Within Boltzmann equation in the hybrid HSE06, with La's mass set to 75, T′-CuLa2O4 (space group I4/mmm) (temperature: 300, mass of: La, mass: 75.0) (remark: without scattering by spins, k-mesh untested) is found to have a lattice thermal conductivity along the b axis at 300 K from the Boltzmann transport equation in HSE06 with the atomic mass of one element changed of 10.71 W/(m·K) and a lattice thermal conductivity along the c axis at 300 K (BTE, HSE06) with the atomic mass of one element altered of 4.86 W/(m·K).

Sc3PtCu2O6 (space group P-3m1) was studied in r²SCAN, where its Ep,mid/Ep,max of the three principal plasma energies equals 1, its total solar absorptance of a smooth, flat surface equals 77 %, its light transmittance τv of a layer of thickness 10 nm under daylight illumination equals 77 %, its plasmonic figure of merit −ε′/ε″ at 633 nm equals 0.00, its reflectivity at 633 nm equals 17 % and its 633 nm reflectivity contrast between light polarizations equals 1 points.

IrTe3 (space group P21/c) was studied in r2SCAN+rVV10, where its volume per atom equals 25.3 Å^3/atom.

Mn2CoN3 (10-12) (space group P-3m1) was studied in r²SCAN, where its WF equals 3.97 eV.

Within r²SCAN, B21O24N5 (space group C2) is found to have a percentage of the positive CTE contribution offset by negative-Grüneisen modes at 300 K (r2SCAN) of 108 % and a mean linear thermal expansion coefficient at 300 K within the full quasi-harmonic approximation (r2SCAN) of -2.1 ×10⁻⁶ K⁻¹.

Within r2SCANh, Ga2Al2Sb3As (space group C2) is found to have a total (electronic + ionic) dielectric constant of 12.5.

NiCo2Fe3Si2 (space group P42/mcm) was studied in r²SCAN, where its maximum on-site magnetic moment equals 2.98 Bohr magnetons, its saturation magnetisation μ_0M_s equals 1.49 T, its modulus of the electron spin polarization P(EF) equals 14 % and its E(lowest non-FM order) − E(FM) equals 107 meV per magnetic atom.

Within r²SCAN, AlCl3 (space group Fddd) is found to have a mass per unit volume of 2.48 g/cm³, an energy relative to the most stable decomposition products of 8 meV/atom and an E_coh of 3.65 eV/atom. In experiments on AlCl3 (C2/m), the cohesive energy is 1395.6 kJ/mol (298.15 K, enthalpy of atomisation at 298 K). In experiments on AlCl3 (monoclinic, C2/m), the density is 2.48 g/cm³ (calculated from crystal structure).

Ru2BaO8 (space group C2/m) was studied in r²SCAN (remark: the magnetic order is undecided), where its maximum on-site magnetic moment equals 0.39 Bohr magnetons, its saturation magnetisation μ_0M_s equals 0.13 T, its modulus of the electron spin polarization P(EF) equals 100 % and its E(lowest non-FM order) − E(FM) equals 4 meV per magnetic atom.

V2O5 (space group P4/n) (temperature: 300) was studied in r2SCAN+U+rVV10, where its phonon thermal conductivity κph in the direction where it is highest, from the Boltzmann equation with r2SCAN+U at 300 K equals 6.23 W/(m·K), its r2SCAN+U BTE mean phonon thermal conductivity at 300 K neglecting phonon-isotope scattering equals 4.91 W/(m·K), its r2SCAN+U BTE 4ph share of heat-carrying phonon scattering at T = 300 K equals 10.1 %, its phonon mean free path at 50% cumulative lattice thermal conductivity at 300 K (BTE, r2SCAN+U) equals 18.5 nm, its κL along a at 300 K (BTE, r2SCAN+U) equals 6.23 W/(m·K) and its lattice contribution to the thermal conductivity along b at 300 K (Peierls–Boltzmann equation, r2SCAN with a Hubbard U correction) equals 6.23 W/(m·K). Experiment gives V2O5 (Pmmn) a thermal conductivity of 4.4 W/(m K) (298 K).

YPrTe2 (space group R-3m) was studied in r2SCAN+rVV10, where its modulus of elasticity in shear equals 26 GPa and its E equals 68 GPa.

Within r2SCAN+rVV10, SnCo2Zr2Te (103) (space group I-42d) (NSP calculation) is found to have a surface formation energy of 2.13 J m-2.

Within r²SCAN, Be4RuFe5Si6 (102) (space group I4/mmm) (NSP calculation) is found to have a surface formation energy of 2.26 J m-2.

Heusler SnMnCo2 was studied in r²SCAN, where its bulk modulus B0 equals 173 GPa.

AcAs (space group Fm-3m) was studied in r²SCAN, where its mass per unit volume equals 7.50 g/cm³, its energy relative to the most stable decomposition products equals -452 meV/atom and its E_coh equals 4.98 eV/atom.

V5TaSi2 (space group P-4m2) was studied in r²SCAN, where its bulk modulus B0 equals 202 GPa.